With rev-vdW-DF2, we obtain for CH2OH adsorbed on Mo(110) precovered with 2.3 (Cp) per nm² (1.75 nm² cell) a shortest bond from adsorbate C to surface Mo of 2.24 Å, a shortest bond from adsorbate H to surface Mo of 2.15 Å, a shortest bond from adsorbate O to surface Mo of 2.30 Å, a longest C-H bond length within the adsorbate of 1.14 Å, a C-O bond length within the adsorbate of 1.50 Å and a O-H bond length within the adsorbate of 0.98 Å.